crystal & system & functional & remark & result \\
\hline
aqueous Ga-As scission with OH⁻ as the etching species (Ga(OH)$_{2}$(H$_{2}$O)-AsH$_{2}$ cluster for GaAs) & 4 extra explicit H2O, [etchant] = 1 M, hydrolysis pathway & ωB97M-V/C-PCM//B3LYP-D4 & this method missed its lab check; includes the metal's uptake of water; the metal may hold too few waters & Gibbs energy of the reactant complex relative to the separated reactants (25 °C) -69.7 kJ/mol; Gibbs energy of the intermediate relative to the separated reactants (with the bond broken and no new group other than water on the metal, 25 °C) 2.6 kJ/mol; Gibbs energy of the second transition state relative to the separated reactants (H transfer, 25 °C) 6.0 kJ/mol; Gibbs energy of the product complex relative to the separated reactants (25 °C) -55.0 kJ/mol \\
the gas-phase dissociative electron attachment e⁻ + OsOCl2 → OsCl2 + O⁻ & - & B2GP-PLYP-D3(BJ)//ωB97X-D3(BJ) & not checked against measurements & thermochemical threshold energy at 0 K 4.63 eV \\
SiO$_{2}$(101) surface in the α-cristobalite phase with a silanol number of 4.9 OH/nm² (single silanols) & etch step (*O)Si(CH3)3 + HF(g) + NH3(g) → *OH + NH3(g) + SiF(CH3)3(g) (HF breaking the last Si-O back bond, with NH3 as the proton's relay), 1.63 nm² surface cell & r²SCAN+rVV10 & not checked against measurements & co-adsorption energy of both molecules before reaction (negative if bound) -1.64 eV; reaction energy (from the separated reactants to the separated products, at the best site found) -0.16 eV \\
Cl at the Σ9 (111)/(-1-15)[1-10] asymmetric tilt grain boundary in fcc Cu & most stable site, one solute atom per 1.00 nm² & DFT-r2SCAN & - & shortest Cl-Cu distance from the solute 2.43 Å; Bader charge of the Cl solute -0.63 e; Voronoi volume of the Cl solute 13.9 Å³ \\
gaseous SiMe3(OtBu) & - & PBE0-D3(BJ) & - & shortest Si-C distance (centre to ligand) 1.863 Å; longest Si-C distance (centre to ligand) 1.873 Å; Si-O distance (centre to ligand) 1.648 Å; intrinsic atomic orbital charge on the central Si 1.38 e; Bader charge on the central Si 2.97 e \\
decomposition of adsorbed CH$_{3}$Br to adsorbed CH$_{3}$ and adsorbed Br on silicon-terminated TiSi(210) (indexed with b < c < a) & - & RPBE//rev-vdW-DF2 & - & activation barrier from the adsorbed reactant 0.96 eV; energy of the transition state relative to the gas-phase reactant 0.74 eV \\
amorphous In-Zn oxide (In:Zn = 2:1) & Zn atom (bonded to 4 O; 2.29 Å from the defect) at interstitial H (charge +1; as a hydroxyl; nearest metals Zn at 2.3 Å, In at 2.6 Å, In at 2.7 Å, In at 2.8 Å and In at 2.8 Å) & LAK on r²SCAN geometries & such values missed their lab check; a learned potential made the glass & quadrupole coupling C_Q of ⁶⁷Zn -20.5 MHz \\
gas-phase dissociative electron attachment e⁻ + CH2OMe → OCH3⁻ + CH2 & parent molecule: methoxymethyl radical & r²SCAN-D4//ωB97X-D3(BJ) & not checked against measurements & thermochemical threshold energy at 0 K 2.51 eV \\